Task: estimate the r²SCAN result for the (01-12) surface of Hf2N in P-3m1.
Answer: work function φ 3.05 eV

Task: estimate the r²SCAN result for a (110) slab of YMg8Cu4 in I4/mmm.
Answer: work function φ 3.73 eV

Q: What does r²SCAN give for a (11-26) slab of Ca3Ag2Al7 in R-3m?
A: The work function φ is 3.64 eV.

Q: What does r²SCAN give for a (001) slab of Zr4MnCu in I422?
A: The work function φ is 3.90 eV.